First-principles data

| formula | space group | method | result |
|---|---|---|---|
| tetragonal SrAu₂Si₂ | I4/mmm, #139 | DFT-PBEsol | formation energy -0.56 eV per atom |
| trigonal Hf₂N₂S | P3̄m1, #164 | OFR2 | volume 14.0 Å³ per atom |
| triclinic CdAlInSeTe₃ | P1, #1 | PET-OMat-S+D3(BJ) (machine-learned potential) | transverse speed of sound in a polycrystal 1.784 km/s; elastic Debye temperature 187.0 K |
| BaLaAg2Zn2 | P-3m1 | BLYP | density of states within about 0.2 eV of the Fermi level 0.720 states/eV per atom |